DFT results

With rev-vdW-DF2//r2SCAN+rVV10, we obtain for MoO2Cl2 adsorbed on a full inhibitor layer of trichloro(propyl)silane (bound by Si(nPr)Cl3 + H* → SiC3H7Cl2* + HCl; 2.6 per nm²) on amorphous Si3N4 with 4.3 NH2 and 4.3 NH per nm² (1.16 nm² cell) (remark: not checked against measurements; one patch of a glass that a learned potential made; the slab has a lower form) a molecular adsorption energy (negative if bound) of -0.45 eV.